{"compound": "trigonal Sc2HfN3", "space_group": "P-3m1, No. 164", "method": "PBEsol", "ρ(300 K) with SOC for 8 nm × 8 nm wire [μΩ·cm]": 27.7}
{"compound": "trigonal HfTi2C3", "space_group": "P-3m1, No. 164", "system": "spin-orbit: if heavy", "method": "the bands' velocities (r²SCAN, with PBEsol's spin-orbit correction)", "r2SCAN plasma frequency [eV]": 3.68}